Calculated properties

crystal; symmetry; system; method; remark; result
BeSe; F-43m; (111) lamella of four hexagonal-stacked layers, for the pair of interfaces, repeat distance 57 Å; TASK on r2SCAN geometries; not checked against measurements; calculated band gap of the perfect crystal 3.982 eV
amorphous InGaZnO4 of low density (4.75 g/cm³); -; "Zn atom (neighbours O at 1.91, 1.94 and 2.21 Å; H at 1.55 Å; nearest metal Zn at 2.77 Å; 1.55 Å from the defect) at an O vacancy holding one H (charge -1; as H on metal; the missing O was bonded to 2 In and 1 Zn; nearest metals In at 2.1 Å, In at 2.1 Å, Zn at 2.2 Å, Zn at 2.7 Å and Zn at 3.6 Å)"; LAK ΔSCF on r2SCAN geometries; "not checked against measurements; a learned potential made the glass; metals trap two of the electrons, and in HSE06 such forms are almost never as stable as charge +1; without the cell's charged background, about 0.2 eV higher per unit of positive charge"; Zn 2p core-level binding energy shift relative to the Zn average in the defect-free film -0.32 eV
SiC; P63mc; Ni interstitial at the C-core 30° basal Shockley partial dislocation, 4H polytype, Burgers vector 1/3⟨1-100⟩, line along ⟨11-20⟩, glide plane (0001), core structure: glide set, with its core atoms paired along the line, one defect per 12.3 Å of line; dielectric-dependent r2SCAN hybrid on r2SCAN geometries; "the same calculation in r2SCAN missed its lab check in Si; the core shifts or is rebuilt, so it depends on the defects' spacing"; segregation energy to the dislocation for charge state 0, sign chosen so that positive means attraction 1.91 eV
reaction CuCl* + Al* → AlCl* + Cu* on Al-terminated θ-CuAl2(001) precovered with 15.7 Al per nm²; -; surface cell area 1.46 nm²; rev-vdW-DF2; "this method missed its lab check on clean surfaces' barriers; the surface itself rearranges; an adsorbed state may be short-lived; it may split as it lands; the barrier may be too low, as DFT didn't follow the whole path; only an estimate, as no saddle converged"; transition-state energy relative to the separately adsorbed reactants 0.34 eV
atomic C adlayer on Mo(111); -; surface cell area 1.2 nm²; RPBE//rev-vdW-DF2; lies above a mixture of thinner and denser layers in rev-vdW-DF2; adlayer formation energy per adsorbate at 3.3/nm², with gaseous CH4 and H2 as reference states 1.47 eV
diamond cubic Si; Fd-3m; Ag on Si's site, charge -1, spin 1, about C3v symmetry, nucleus: Ag with 4 Si at 2.41 to 2.46 Å, part of the defect and with the most spin; HSE06; "transition-metal guests' couplings missed their lab check; the ground state is unsure; the orbital term is left out, and may be large"; anisotropic ¹⁰⁷Ag hyperfine constant b (A_∥ = a + 2b) 8.80 MHz
hydroxylated (101) surface of α-cristobalite SiO2 with 4.9 single silanol groups nm⁻²; -; "etch step (*NH)(*O)2SiF + HF(g) + HF(g) → (*O)2SiF2···*NH2 + HF(g) (HF adding across the Si-N back bond, with a second HF as the proton's relay; NH in place of one of the site's O neighbours), 1.63 nm² surface cell"; transition-state theory on RPBE//r2SCAN+rVV10; "r2SCAN+rVV10 missed its lab check on barriers; the products lie above the transition state"; "log10 k_ads→TS (s⁻¹) at 25 °C, adsorbed state as reactant 1.0; log10 k_ads→TS (s⁻¹) at 250 °C, adsorbed state as reactant 5.6; log10 k_ads→TS (s⁻¹) at 600 °C, adsorbed state as reactant 8.0"
amorphous HfO2 with 6.7 OH per 100 Å² of surface; -; "reaction O-H* + Hf(MeCp)2Me(OMe) → O-Hf(MeCp)2(OMe)* + CH4 (Hf(MeCp)2Me(OMe) = methoxo(methyl)bis(methylcyclopentadienyl)hafnium) at a full inhibitor layer of butylphosphonic acid (bound by BuPO3H2 + OH* → PC4H10O3* + H2O; 3.3 per nm²), less one molecule per cell,, supercell area 1.19 nm², p_gas = 10 Pa"; transition-state theory on optB88-vdW//r2SCAN+rVV10; "not checked against measurements; a product has no bond to the surface, and might desorb; a surface atom is drawn up, over an unknown barrier; an unconfirmed saddle; one patch of a glass that a learned potential made; with estimated vibrations"; log k_b (base 10, backward reaction, s⁻¹) at 250 °C 0.9
clean Ru(0001); -; inhibitor layer of 1,2-ethanedithiol (bound by ethanedithiol → C2H5S2* + ½ H2), inhibitor coverage 0.6 nm⁻² (molecules), 1.57 nm² cell; r2SCAN+rVV10; -; "van der Waals footprint of the molecules as a fraction of the surface area 0.17; diameter of the widest gap between adsorbed molecules 9.6 Å; mean vertical distance from the surface to the molecules' topmost atoms 4.2 Å"
TiF4 on the bare CoSi2(111) surface, terminated by a complete Si-Co-Si trilayer; -; coverage 0.91 × 10¹⁴ cm⁻², molecular state; rev-vdW-DF2; not checked against measurements; adsorption energy, negative when adsorption is favourable -0.62 eV
gas-phase dissociative electron attachment e⁻ + AlMe2(GeH3) → AlMe(GeH3)⁻ + CH3; -; -; ωB97M-V//ωB97X-D3(BJ); not checked against measurements; thermodynamic energy threshold E_thr at 0 K 1.99 eV
β-Si3N4(0001) with mixed NH2 (6.0 per nm²) and NH (6.0 per nm²) termination; -; "reaction N-SiH3* + NH3 → N-SiH2(NH2)* + H2 (co-reactant's ligand exchange; following N-H* + SiH3(NiPr2) → N-SiH3* + HNiPr2; the grafted Si is bonded to one NH of the surface), 1.50 nm² surface cell"; RPBE//r2SCAN+rVV10; not checked against measurements; "reactant adsorption energy (negative if bound) 0.02 eV; reaction energy after desorption of the gaseous product, relative to the separated reactants -0.21 eV; reaction energy excluding product desorption (separated reactants to adsorbed products) -0.19 eV; energy cost of desorbing the gaseous product from the surface -0.02 eV"
Ir(cyclo[CCH2CH2CHCHCH2CH2CH])(MeCp) adsorbed on Ir(111); -; -; optB88-vdW//rev-vdW-DF2; the same calculation in rev-vdW-DF2 missed its lab check; formation energy w.r.t. Ir(s) + CH4(g) + H2(g) 11.40 eV
solid C12H26Br2GeN2 (SMILES CC1C(C)[N](C(C)(C)C)[Ge]([Br])([Br])[N]1C(C)(C)C); -; hypothetical molecular crystal isostructural with the Si analogue, space group P21/c, 4 f.u. per primitive cell, ordered approximation to a disordered crystal; r2SCAN+rVV10//rev-vdW-DF2; the same calculation in rev-vdW-DF2 missed its lab check on differences between like compounds; "static-lattice sublimation energy 102.3 kJ mol⁻¹; sublimation enthalpy at 298 K from the static energy with a −2RT correction 97.3 kJ mol⁻¹"
Li–Hf pair (neutral atoms, isolated); -; putative electronic ground state; scalar-relativistic r2SCAN; -; "E_HOMO at R = 0.125 Å -4.79 eV; E_HOMO at R = 0.15 Å -4.78 eV; E_HOMO at R = 0.2 Å -4.39 eV; E_HOMO at R = 0.25 Å -4.15 eV; E_HOMO at R = 0.3 Å -3.90 eV; E_HOMO at R = 0.35 Å -4.83 eV"
wurtzite Al0.67Sc0.33N with Mg on 2.08% of the cation sites and O on 2.08% of the anion sites; -; stress-free, one quasi-random Al31Sc16MgN47O cell, single domain; HSE06; the same calculation in r2SCAN+rVV10 missed its lab check; "piezoelectric charge constant d33 26.0 pm/V; piezoelectric charge constant d31 -9.2 pm/V; piezoelectric charge constant d15 -2.2 pm/V; clamped-film piezoelectric coefficient d33,f along c 13.45 pm/V"
amorphous In-Zn-O with In:Zn = 2:1; -; "Zn atom (neighbours O at 1.94, 1.95, 2.02 and 2.05 Å; H at 1.85 Å; nearest metal Zn at 2.75 Å; 1.85 Å from the defect) at interstitial H (charge 0; as H on metal; nearest metals Zn at 1.8 Å, Zn at 1.9 Å, Zn at 2.4 Å, In at 2.6 Å and In at 2.9 Å)"; LAK on r2SCAN geometries; "a learned potential made the glass; the structure isn't a minimum in HSE06; this form is never the stable one in HSE06"; "site-projected s spin magnetisation (PAW sphere) -0.012 electrons; p-projected spin density integrated over the atomic PAW sphere -0.006 electrons; d-projected spin population within the atomic PAW sphere 0.058 electrons"
polar orthorhombic (Pca21) HfO2 with Si on 6.25% of the cation sites; -; (111) film at -2% biaxial strain, one quasi-random Hf30Si2O64 cell, single domain, axis 1 the long one and 3 along the polarization as counted from fluorite; PBEsol; not checked against measurements; out-of-plane d33,f of a substrate-clamped film -9.30 pm/V
polar orthorhombic (Pca21) HfO2 with Ti on 6.25% of the cation sites; -; (111) thin film under -1% biaxial strain, one quasirandom Hf30Ti2O64 supercell; r2SCAN+rVV10; not checked against measurements; calculated band-gap energy (counting any defect levels) 3.42 eV
Fe–In pair (neutral atoms, isolated); -; lowest electronic state found, classical scattering, repulsive part of the potential, vs. center-of-mass energy; scalar-relativistic ωB97M-V; not checked against measurements; "σ_MT(E = 100 eV) 4.42 Å²; σ_MT(E = 300 eV) 2.70 Å²; σ_MT(E = 1000 eV) 1.44 Å²; σ_MT(E = 3000 eV) 0.771 Å²"
bare a-Al2O3 surface; -; "surface O atom (bonded to 3 Al; 3.2 Å below the adsorbate-free surface's top heavy atom) beside reacted H2O (split into OH (on Al) and H (on O)), adsorbate coverage of 0.90 per nm²"; r2SCAN+rVV10; "one small patch, and a learned potential made the glass; other products may be lower"; "shortest O–Al bond 1.80 Å; longest O-Al bond distance 1.96 Å"
In-Ga-Zn oxide (amorphous, 10:1:1 metal atomic ratio); -; "O atom (bonded to 3 In and 1 Ga; 3.67 Å from the defect) at interstitial H (charge -1; as a hydroxyl; nearest metals Ga at 2.4 Å, In at 2.4 Å, Zn at 2.6 Å, In at 2.8 Å and In at 3.1 Å)"; LAK on r2SCAN geometries; "such values missed their lab check; a learned potential made the glass; metals trap two of the electrons, and in HSE06 such forms are almost never as stable as charge +1; includes a lasting rearrangement of the glass"; electric quadrupole coupling constant C_Q of the O-17 nucleus -1.80 MHz
substrate-free film of 4 cation layers cut parallel to (0001) from a wurtzite-type ZnO crystal (P63mc); -; 2×2 cell, with 1 × (O²⁻ added on the positive face and O²⁻ taken off on the negative face) per 36 Å² cell; r2SCAN+rVV10; not checked against measurements; "Δd_1,2/d_bulk (cation layers counted from the positive-polarization face) 0.2 %; Δd_2,3/d_bulk (cation layers counted from the positive-polarization face) 0.0 %; Δd_3,4/d_bulk (cation layers counted from the positive-polarization face) 0.3 %"
B1 MgO; -; boron–hydrogen defect pair (B_{Mg}–H_{i}), charge +2, Cs symmetry, local vibrational mode: the 4th highest of 7, a bend or wag of H across its bond to O; r2SCAN; -; "proportion of the vibrational mode's kinetic energy localised on the hydrogen of the defect 0.84; proportion of the vibrational mode's kinetic energy localised on the boron of the defect 0.05; proportion of the vibrational mode's kinetic energy carried by an O neighbour 1.40 Å away from the B of the defect (greater share of 2 such neighbours) 0.02; mode kinetic energy fraction on O at 1.40 Å from the defect B atom (lower value of 2 such neighbors) 0.02; tilt of the defect H atom's oscillation direction away from ⟨110⟩ 16 °"
polar orthorhombic Hf0.5Zr0.5O2 (Pca2₁) with N on 3.12% of anion sites, charge-compensated by vacancies on 1.56% of O sites; -; stress-free, Hf16Zr16O61N2 SQS supercell, one configuration; r2SCAN+rVV10; -; "Q_Bader(Hf), mean 2.72 e; Q_Bader(Zr), mean 2.67 e; Q_Bader(O), mean -1.36 e; Q_Bader(N), mean -1.71 e"
Pt2Mo-type VNi2; Immm; (011) top surface, current in that plane and perpendicular to [100], single crystal with fully diffuse surfaces; r2SCAN + a Boltzmann size-effect model; "not checked against measurements; its bulk resistivity comes from a calculation that missed its lab check"; "film resistivity ρ at t = 5 nm, T = 295 K 63.3 micro-ohm cm; film resistivity ρ at t = 10 nm, T = 295 K 50.2 micro-ohm cm; film resistivity ρ at t = 20 nm, T = 295 K 43.5 micro-ohm cm"
aqueous cleavage of the Si-O bond of Si(OH)2-O in the ring Si(OH)2O(Si(OH)2O)3 (a cluster model of SiO2) by acid hydrolysis with H3O⁺; -; 3 added explicit waters, c(etchant) = 1 mol/L, along the associative path; ωB97M-V/SMD//B3LYP-D4; "this method missed its lab check; probably too high, as the hydronium must stay beside the bond"; ΔE_el(separated reactants → product complex) -34.3 kJ mol⁻¹
TiSi2; Cmcm; cobalt at the titanium position; RPBE; not checked against measurements; "ΔE_f relative to the most stable Co site (Ti-rich limit set by E_f = 0 for a native defect) 2.61 eV; ΔE_f relative to the most stable Co site (Si-rich limit set by E_f = 0 for a native defect) 0.00 eV; ΔE_f relative to the most stable Co site (midpoint chemical potentials) 0.97 eV"
gas-phase ion-pair formation e⁻ + Si(iPr)Cl3 → SiCl3⁻ + iPr⁺ + e⁻; -; -; PBE0-D3(BJ)//ωB97X-D3(BJ); not checked against measurements; thermodynamic energy threshold E_thr at 0 K 8.12 eV
clean GaN(10-10); -; "Si atom (in C4H12NSi; bonded to 2 C and N, and to N of the surface) of reacted SiMe3(NMe2) (split into C4H12NSi (on Ga and N) and CH3 (on Ga)), adsorbate coverage of 1.01 per nm²"; r2SCAN+rVV10; other products may be lower; "bond length d(Si-C) 1.86 Å; bond length d(Si-N) 1.86 Å; Si–N bond length to the surface 1.75 Å; height above the topmost non-hydrogen atom of the adsorbate-free surface 1.8 Å"
Σ5 (310)[001] symmetric tilt grain boundary in rock-salt HfN; -; -; r2SCAN; "not checked against measurements; a lower structure may exist"; work of decohesion to relaxed, pristine free surfaces 2.53 J/m^2
interstitial O at the asymmetric 52.2° grain boundary (3 -4 0)/(2 -11 10) (Σ75) in fcc Cu; -; site ranked 50 of 96 from the most stable by a learned potential, 1.04 solute atoms per nm²; PBEsol; not checked against measurements; segregation energy vs. lowest-energy bulk site in Cu (E_seg < 0: bound) -0.81 eV